DFT results

## HPdSr [Cmcm], (111) face
r²SCAN results
specific surface energy: 0.47 J m⁻²